Calculated properties

Task: estimate the r2SCAN molecular dynamics result for the recoil ejection of H from the surface of clean Si(100)-p(2×2) buckled-dimer surface after addition of 3.4 HBr per nm² (kick along the outward normal to the H atom, which has 1 H-Si bond to the surface and lies 0.62 Å below the highest atom, 1.18 nm² cell at 0 K, one trajectory after a recoil of 3.719 eV).
Answer: potential energy gained by the system at time 2.13 fs 1.13 eV, potential energy gained by the system at time 4.96 fs 2.54 eV, potential energy gained by the system at time 9.25 fs 3.15 eV and potential energy gained by the system at time 15.35 fs 3.39 eV

Q: What does r2SCAN molecular dynamics give for one impact of a neutral 50 eV Ar atom on GaN(0001) with an Cl to top-Ga ratio of 3:4 (incident along the normal, on a line that passes 1.65 Å from Cl 1.8 Å above the top and 1.91 Å from Cl 1.8 Å above the top, slab at 0 K, depths below the host's highest atom, negative above it) (remark: the total energy wasn't well conserved; one trajectory, not a mean)?
A: The potential energy gained by the system at time 29.9 fs is 25.14 eV, the potential energy gained by the system at time 56.2 fs is 23.18 eV, the potential energy gained by the system at time 101.9 fs is 31.88 eV, the potential energy gained by the system at time 166.7 fs is 28.51 eV, the potential energy gained by the system at time 206 fs is 20.20 eV and the potential energy gained by the system at time 247.5 fs is 20.12 eV.

Task: estimate the r2SCAN molecular dynamics result for the recoil ejection of Al(NH2) from the surface of AlN(0001) fully capped at the top Al atoms by NH2 (three in four) and NH3 (one in four) (kick along the outward normal to the group Al(NH2) as a whole, which has 3 Al-N bonds to the surface and whose Al lies 2.42 Å below the highest atom, 1.00 nm² cell at 0 K, one trajectory after a recoil of 13.92 eV) (remark: may be off, as the trajectory didn't conserve energy well).
Answer: potential energy gained by the system at time 372.81 fs 11.17 eV and potential energy gained by the system at time 416.59 fs 11.54 eV

Q: What does r2SCAN molecular dynamics give for the recoil ejection of MoBr2 from the surface of initially clean Mo(110) surface with Br at a coverage of 7.2 × 10¹⁴ cm⁻² (kick along the outward normal to the group MoBr2 as a whole with ligands that it shared with its neighbours, which has 10 Mo-Mo and 4 Br-Mo bonds to the surface and whose Mo lies 2.08 Å below the highest atom, 0.84 nm² cell at 0 K, one trajectory after a recoil of 9.642 eV)?
A: The potential energy gained by the system at time 244.53 fs is 8.06 eV and the potential energy gained by the system at time 328.53 fs is 8.18 eV.

Task: estimate the r2SCAN molecular dynamics result for one impact of a neutral 25 eV Ar atom on α-quartz SiO2(0001) with 9.7 geminal silanols per nm² after 9.7 OH per nm² were exchanged for F (incident along the normal, on a line that passes 1.19 Å from F 1.3 Å above the top and 1.39 Å from Si at the top, slab at 0 K, depths below the host's highest atom, negative above it) (remark: one trajectory, not a mean).
Answer: potential energy gained by the system at time 1.2 fs -0.01 eV, potential energy gained by the system at time 7.1 fs 0.10 eV, potential energy gained by the system at time 13.1 fs 1.15 eV, potential energy gained by the system at time 19.3 fs 4.68 eV, potential energy gained by the system at time 20.7 fs 5.09 eV and potential energy gained by the system at time 26.5 fs 3.31 eV

Q: What does r2SCAN molecular dynamics give for the recoil ejection of O from the surface of bare wurtzite ZnO(10-10) (kick 25° from the outward normal at a random open azimuth to the O atom, which has 3 O-Zn bonds to the surface and is outermost, 1.34 nm² cell at 0 K, one trajectory after a recoil of 7.89 eV)?
A: The potential energy gained by the system at time 6.59 fs is 1.06 eV, the potential energy gained by the system at time 12.87 fs is 2.78 eV, the potential energy gained by the system at time 20.38 fs is 4.34 eV, the potential energy gained by the system at time 32.36 fs is 5.15 eV, the potential energy gained by the system at time 46.27 fs is 5.62 eV and the potential energy gained by the system at time 64.04 fs is 5.97 eV.

Q: What does r2SCAN molecular dynamics give for one impact of a neutral 50 eV Ar atom on rearranged form of bare β-Si3N4(0001) (incident along the normal, aimed at a point 0.1 Å from the middle of the widest gap between the top atoms, on a line that passes 0.24 Å from N 1.7 Å below the top and 1.54 Å from Si 1.9 Å below the top, slab at 0 K, depths below the host's highest atom, negative above it) (remark: one trajectory, not a mean)?
A: The potential energy gained by the system at time 38.7 fs is 21.69 eV, the potential energy gained by the system at time 83.9 fs is 30.05 eV, the potential energy gained by the system at time 150.9 fs is 20.37 eV, the potential energy gained by the system at time 201.3 fs is 19.02 eV, the potential energy gained by the system at time 229.1 fs is 17.78 eV and the potential energy gained by the system at time 271.2 fs is 17.25 eV.

Task: estimate the r2SCAN molecular dynamics result for one impact of a neutral 5 eV H atom on reconstructed F-terminated amorphous Al2O3 (incident along the normal, aimed at a point 0.1 Å from the highest Al atom, on a line that passes 0.84 Å from F 1.3 Å above the top and 0.10 Å from Al at the top, slab at 0 K, depths below the host's highest atom, negative above it) (remark: one trajectory, not a mean; a learned potential made the glass).
Answer: potential energy gained by the system at time 0.3 fs -0.01 eV, potential energy gained by the system at time 2.3 fs 0.01 eV, potential energy gained by the system at time 4.4 fs 0.22 eV, potential energy gained by the system at time 6.5 fs 0.98 eV, potential energy gained by the system at time 9.1 fs 2.09 eV and potential energy gained by the system at time 11.4 fs 2.35 eV

Task: estimate the r2SCAN molecular dynamics result for one impact of a neutral 25 eV Ar atom on amorphous HfO2 with 6.7 OH per nm² (incident along the normal, on a line that passes 1.81 Å from H 0.8 Å below the top and 1.95 Å from O 1.2 Å below the top, slab at 0 K, depths below the host's highest atom, negative above it) (remark: the total energy wasn't well conserved; one trajectory, not a mean; a learned potential made the glass).
Answer: potential energy gained by the system at time 176.4 fs 6.66 eV and potential energy gained by the system at time 216.9 fs 6.96 eV

Task: estimate the r2SCAN molecular dynamics result for the recoil ejection of O from the surface of Ru(0001), with a quarter layer of O in hcp hollows (2×2) (kick 50° from the outward normal at a random open azimuth to the O atom, which has 3 O-Ru bonds to the surface and is outermost, 1.01 nm² cell at 0 K, one trajectory after a recoil of 13.49 eV).
Answer: potential energy gained by the system at time 6.48 fs 1.48 eV, potential energy gained by the system at time 14.29 fs 3.56 eV, potential energy gained by the system at time 25.42 fs 4.83 eV, potential energy gained by the system at time 41.81 fs 5.61 eV and potential energy gained by the system at time 60.58 fs 5.83 eV

Q: What does r2SCAN molecular dynamics give for the recoil ejection of Mg from the surface of MgO(100) with 2 Cl substituted for each O at 5.7 per nm², from the bare surface (kick along the outward normal to the Mg atom, which has 6 Mg-Cl bonds to the surface and lies 1.42 Å below the highest atom, 1.41 nm² cell at 0 K, one trajectory after a recoil of 11.52 eV)?
A: The potential energy gained by the system at time 44.86 fs is 6.88 eV, the potential energy gained by the system at time 55.12 fs is 7.70 eV, the potential energy gained by the system at time 64.77 fs is 8.24 eV, the potential energy gained by the system at time 77.98 fs is 8.75 eV, the potential energy gained by the system at time 93.4 fs is 9.18 eV and the potential energy gained by the system at time 107.96 fs is 9.40 eV.

Task: estimate the r2SCAN molecular dynamics result for one impact of a neutral 5 eV Cl atom on bare TiN(100) slab (incident along the normal, on a line that passes 1.08 Å from N at the top and 1.12 Å from Ti 0.2 Å below the top, slab at 0 K, depths below the host's highest atom, negative above it) (remark: one trajectory, not a mean).
Answer: potential energy gained by the system at time 91.7 fs -1.10 eV, potential energy gained by the system at time 107.9 fs -0.51 eV, potential energy gained by the system at time 128.3 fs -0.12 eV, potential energy gained by the system at time 150.7 fs 0.44 eV, potential energy gained by the system at time 173.1 fs 0.24 eV and potential energy gained by the system at time 215.2 fs 2.75 eV